Computed values

According to HSE06-D3(BJ) on r2SCAN+rVV10 geometries, the MoSSe/WSe2 heterobilayer with AbA CbC stacking (top layer S-Mo-Se from the bottom up) (anion positions in capital letters, lowest plane first, strained to remove the lattice mismatch) (remark: not checked against measurements; sensitive to the layer spacing, which this method didn't relax) has a total energy relative to the AbA BaB configuration of 20.50 meV per unit cell.